Computed values

1. HgAu2Se2 [Cmce]: r²SCAN calculated least direct gap 1.81 eV
2. Cs3MoF6 [P-31m]: PBE density 3.10 g/cm³, energy above competing phases 29 meV/atom, cohesive energy 4.13 eV/atom
3. CaLaCoO4 [P4/mmm]: r²SCAN density 5.92 g/cm³, energy above competing phases 50 meV/atom, cohesive energy 5.85 eV/atom, states at Fermi level 0.16 per eV per atom
4. SmMoO3 [R3c]: r2SCAN+U formation energy -2.9 eV/atom
5. FeCoBeSi [P4/nmm]: PBE density 6.51 g/cm³, energy above competing phases -13 meV/atom, cohesive energy 5.06 eV/atom, states at Fermi level 0.67 per eV per atom
6. Cs2KBiBr6 [I4/m]: the Bethe-Salpeter equation (on r2SCAN's bands) binding energy of the lowest singlet exciton by the Bethe-Salpeter equation 1.140 eV, height of the first bright exciton above the lowest singlet 0.000 meV, total oscillator strength of the first bright exciton 0.38 per nm³, best-polarised oscillator strength of the first bright exciton 1.1 per nm³, height of the lowest singlet exciton above the lowest triplet 709.2 meV
7. LiLaAu4O8 [I-4]: r²SCAN magnetic moment 0.0 μB/atom
8. La2Al3Br15 [R32]: r²SCAN density 2.33 g/cm³, energy above competing phases 6 meV/atom, cohesive energy 3.61 eV/atom
9. Sc3NiAl3Si2 [P-62m]: PBE magnetic moment 0.0 μB/atom
10. Lu2O2Se [P6_3/mmc]: rev-vdW-DF2 magnetic moment 0.0 μB/atom
11. Sr2MnPtO6 [Fm-3m]: PBE magnetic moment 0.4 μB/atom
12. AlGeTe [P-3m1]: HSE06 calculated least direct gap 1.54 eV
13. GaVO4 [P-42_1m], without spin polarization: PBE density 5.03 g/cm³, cohesive energy 5.40 eV/atom
14. Ni(NH3)2I2 [Cm]: r2SCAN+rVV10 volume 15 Å³/atom
15. RbKMgF4 [P-6]: PBE0 calculated band gap 8.8 eV
16. Sr2MnTiO6 [Fm-3m]: PBE magnetic moment 0.0 μB/atom
17. antiperovskite Y3AlC: r²SCAN density 4.35 g/cm³, energy above competing phases -96 meV/atom, cohesive energy 5.25 eV/atom, states at Fermi level 0.09 per eV per atom
18. NaCaYH6 [P-6]: r2SCANh volume 11 Å³/atom
19. Ca6NiGaSn [Immm]: r²SCAN formation energy -0.4 eV/atom
20. NaVO2 [Pnma]: r2SCAN+U largest altermagnetic splitting 0.02 eV, mean altermagnetic splitting 0.003 eV, lead of the best altermagnetic order over the best other 7.1 meV per magnetic atom
21. Ba3Au [P6_3/mcm]: PBEsol density 5.19 g/cm³, states at Fermi level 0.99 per eV per atom
22. Na3Co(BO3)2 [P-1]: HSE06 calculated least direct gap 2.52 eV
23. SrCrAs2 [P2_1/m]: PBE density 5.35 g/cm³, energy above competing phases 43 meV/atom, cohesive energy 3.52 eV/atom, states at Fermi level 0.53 per eV per atom
24. PrOs2 [Fd-3m]: PBE density 14.97 g/cm³, energy above competing phases 28 meV/atom, states at Fermi level 1.30 per eV per atom